Simulation summary

- InGaZnO4 (P2/m), Hf on In's site next to Mg on Zn's site, Ga and Zn ordered in rows, charge +1, on the In site with 6 O at 2.17 to 2.23 Å, atom: Mg with 5 O at 1.96 to 2.14 Å, part of the defect: HSE06 ΔSCF on r2SCAN geometries (remark: such values missed their lab check, which had only other elements; the frozen core may make Mg's shifts 10 to 20% too large) core-level Mg 2p binding-energy shift (relative to Mg on Zn's site at charge 0) 0.38 eV
- MgO, Y dopant on a Mg site (YMg), charge +1, atom: Mg with 6 O at 2.05 to 2.16 Å, 3.1 Å from the defect: r2SCAN ΔSCF (remark: such values missed their lab check, which had only other elements; the frozen core may make Mg's shifts 10 to 20% too large) core-level Mg 2p binding-energy shift (relative to the perfect crystal) 0.50 eV, initial-state part of the Mg 2p shift (relative to the perfect crystal) 0.52 eV, final-state (screening) part of the Mg 2p shift (relative to the perfect crystal) -0.02 eV
- ZnO, defect pair of a Mg dopant on a Zn site and a Mg dopant on a Zn site (MgZn–MgZn), charge 0, atom: Mg with 4 O at 1.96 Å, part of the defect: r2SCAN ΔSCF (remark: such values missed their lab check, which had only other elements; the frozen core may make Mg's shifts 10 to 20% too large) core-level Mg 2p binding-energy shift (relative to Mg on Zn's site at charge 0) 0.01 eV, initial-state part of the Mg 2p shift (relative to Mg on Zn's site at charge 0) 0.00 eV, final-state (screening) part of the Mg 2p shift (relative to Mg on Zn's site at charge 0) 0.01 eV
- m-HfO2, defect pair of a H interstitial defect and a Mg dopant on a Hf site (H_i–Mg_Hf), charge -1, atom: Mg with 7 O at 2.07 to 2.50 Å and 1 H at 2.09 Å, part of the defect: PBEsol ΔSCF on r2SCAN geometries (remark: such values missed their lab check, which had only other elements; the frozen core may make Mg's shifts 10 to 20% too large; less sure, as charge may have moved towards the hole) core-level Mg 2p binding-energy shift (relative to Mg on Hf's site at charge -2) 0.37 eV
- monoclinic Ga2O3, defect pair of the O vacancy and a Mg dopant on a Ga site (VO–MgGa), charge +1, on the O site with 4 Ga at 1.87 to 2.08 Å and the Ga site with 6 O at 1.94 to 2.08 Å, atom: Mg with 5 O at 1.91 to 2.11 Å, part of the defect: HSE06 ΔSCF on r2SCAN geometries (remark: such values missed their lab check, which had only other elements; the frozen core may make Mg's shifts 10 to 20% too large) core-level Mg 2p binding-energy shift (relative to Mg on Ga's site at charge -1) 1.07 eV
- anatase TiO2 (I41/amd), Mg on Ti's site, charge 0, atom: Mg with 6 O at 1.94 to 2.51 Å, part of the defect: HSE06 ΔSCF on r2SCAN geometries (remark: such values missed their lab check, which had only other elements; metastable, as the same atoms form a lower defect; the frozen core may make Mg's shifts 10 to 20% too large) core-level Mg 2p binding-energy shift (relative to Mg on Ti's site at charge -2) 0.52 eV
- ordered Hf0.5Zr0.5O2 (Pc), defect pair of a Mg dopant on a Hf site and a F dopant on an O site (MgHf–FO), polar orthorhombic phase, Hf and Zr in alternate (001) planes, charge -1, on the O site with 2 Hf at 2.04 to 2.13 Å and 1 Zr at 2.17 Å, atom: Mg with 1 F at 2.09 Å and 6 O at 2.10 to 2.50 Å, part of the defect: r2SCAN ΔSCF (remark: such values missed their lab check, which had only other elements; the frozen core may make Mg's shifts 10 to 20% too large) core-level Mg 2p binding-energy shift (relative to Mg on Hf's site at charge -2) 0.38 eV, initial-state part of the Mg 2p shift (relative to Mg on Hf's site at charge -2) 0.32 eV, final-state (screening) part of the Mg 2p shift (relative to Mg on Hf's site at charge -2) 0.06 eV
- monoclinic ZrO2 (P2_1/c), Mg dopant on a Zr site (MgZr), charge 0, atom: Mg with 7 O at 2.04 to 2.36 Å, part of the defect: r2SCAN ΔSCF (remark: such values missed their lab check, which had only other elements; the frozen core may make Mg's shifts 10 to 20% too large) core-level Mg 2p binding-energy shift (relative to Mg on Zr's site at charge -2) 0.46 eV, initial-state part of the Mg 2p shift (relative to Mg on Zr's site at charge -2) 0.46 eV, final-state (screening) part of the Mg 2p shift (relative to Mg on Zr's site at charge -2) 0.00 eV
- low quartz (SiO2), defect pair of the O vacancy and a Mg dopant on a Si site (VO–MgSi), charge 0, atom: Mg with 3 O at 1.82 to 1.84 Å, part of the defect: PBEsol ΔSCF on r2SCAN geometries (remark: such values missed their lab check, which had only other elements; an unsure alignment; the frozen core may make Mg's shifts 10 to 20% too large) core-level Mg 2p binding-energy shift (relative to Mg on Si's site at charge -2) 2.90 eV
- AlN, defect pair of an O dopant on a N site and a Mg dopant on an Al site (ON–MgAl), charge 0, atom: Mg with 3 N at 2.00 to 2.03 Å and 1 O at 2.08 Å, part of the defect: PBEsol ΔSCF on r2SCAN geometries (remark: such values missed their lab check, which had only other elements; the frozen core may make Mg's shifts 10 to 20% too large) core-level Mg 2p binding-energy shift (relative to Mg on Al's site at charge -1) 1.13 eV
- bixbyite In2O3, defect pair of the O vacancy and a Mg dopant on an In site (VO–MgIn), charge +1, on the In site with 6 O at 2.13 to 2.23 Å, atom: Mg with 5 O at 2.01 to 2.13 Å, part of the defect: PBEsol ΔSCF on r2SCAN geometries (remark: such values missed their lab check, which had only other elements; the frozen core may make Mg's shifts 10 to 20% too large) core-level Mg 2p binding-energy shift (relative to Mg on In's site at charge -1) 0.76 eV
- diamond cubic Si (Fd-3m), interstitial Mg, charge +2, atom: Mg with 10 Si at 2.50 to 2.78 Å, part of the defect: HSE06 ΔSCF on r2SCAN geometries (remark: such values missed their lab check, which had only other elements; one k-point can split like atoms by about 0.3 eV; the frozen core may make Mg's shifts 10 to 20% too large) core-level Mg 2p binding-energy shift (relative to Mg on Si's site at charge -2) 4.23 eV
- GaN, defect pair of an O dopant on a N site and a Mg dopant on a Ga site (ON–MgGa), charge 0, atom: Mg with 3 N at 2.01 to 2.03 Å and 1 O at 2.05 Å, part of the defect: HSE06 ΔSCF on r2SCAN geometries (remark: such values missed their lab check, which had only other elements; the frozen core may make Mg's shifts 10 to 20% too large) core-level Mg 2p binding-energy shift (relative to Mg on Ga's site at charge -1) 0.98 eV
- β-Si3N4 (P63/m), C on Si's site next to Mg on Si's site, charge -2, atom: Mg with 4 N at 1.94 to 2.02 Å, part of the defect: HSE06 ΔSCF on r2SCAN geometries (remark: such values missed their lab check, which had only other elements; the frozen core may make Mg's shifts 10 to 20% too large) core-level Mg 2p binding-energy shift (relative to Mg on Si's site at charge -2) 0.60 eV
- 4H-SiC (P63mc), Mg on Si's site next to interstitial H, 4H polytype, charge -1, on the Si site with 4 C at 1.88 to 1.89 Å, atom: Mg with 1 H at 1.73 Å and 4 C at 2.00 to 2.55 Å, part of the defect: HSE06 ΔSCF on r2SCAN geometries (remark: such values missed their lab check, which had only other elements; the frozen core may make Mg's shifts 10 to 20% too large) core-level Mg 2p binding-energy shift (relative to Mg on Si's site at charge -2) 1.11 eV